Simulation summary

With r2SCAN+rVV10, we obtain for AgNa₂Se₄V (Pc) a magnetic moment per atom of 0.00 Bohr magnetons per atom.

With r2SCAN, we obtain for SbTi₂ (I4/mmm) a crystal density of 6.37 g/cm^3, a formation energy with respect to competing phases of -23 meV per atom, an atomization energy per atom of 4.52 eV/atom and a N(EF) of 0.70 per eV per atom.

Calculations on GePdS₃ (Pmma) with HSE06 yield an average volume per atom of 27.8 A^3/atom.

Calculations on La3SiCl3 (Pm-3m) with r2SCAN+rVV10 yield an average volume per atom of 29.8 A^3/atom.